Computed values

Cd4SnSe5 (Imm2) by r2SCAN meta-GGA => E_f -0.62 eV per atom
Al7As4Sb3 (R3m) by r2SCAN meta-GGA => E_f -0.43 eV per atom
VHf₂S₃Se₃ (P3m1, no. 156) by r2SCAN+rVV10 => E_f -1.38 eV per atom
HfRb₂Cl₂I₄ (C2/m, no. 12) by HSE06 hybrid DFT => E_f -1.65 eV per atom
WMo₂Ti₃Ge₂Si (Amm2, no. 38) by r2SCAN meta-GGA => E_f -0.51 eV per atom
YPdAuAg (I-4m2) by r2SCAN meta-GGA => E_f -0.63 eV per atom
Al₂La₂Sc (Cmmm, no. 65) by DFT (PBEsol) => E_f -0.20 eV per atom
Ca3Hg2Ga (P4/mmm) by MACE-MPA-0 (machine-learned potential) => E_f -0.52 eV per atom
BiAuS₂ (R-3m, no. 166) by DFT (PBEsol) => E_f -0.20 eV per atom
SrBaRbO₆I (R3, no. 146) by SCAN+rVV10 (remark: doubtful: it includes the strain energy of another functional's geometry) => E_f -1.98 eV per atom
Ir₃Ge (I4/mcm, no. 140) by SevenNet-0 (machine-learned potential) => E_f -0.06 eV per atom
Sn2PbSi (P-6m2) by TM (remark: doubtful: the cell isn't fully relaxed) => E_f 0.27 eV per atom